tetragonal AlMg<sub>4</sub>Pt<sub>15</sub> (space group P4/mmm)
functional: DFT (r2SCAN)
ρ × λ (worst axis): 11.7 ×10⁻¹⁶ Ω m²

orthorhombic BaInSn<sub>2</sub> (space group Pnma)
functional: DFT (r2SCAN)
ρ × λ (worst axis): 82.6 ×10⁻¹⁶ Ω m²